Computed values

Calculations on a tetragonal AuMgSb(1 0 0) slab in P4/nmm with r²SCAN+rVV10 yield an electron work function of 4.1 eV. Calculations on tetragonal ThZn2Ge4O12 in P4/nbm with r2SCAN yield a mass density of 5.97 g/cm³, an E_hull (compound itself excluded from the hull) of 34 meV atom⁻¹ and an E_coh of 5.22 eV/atom.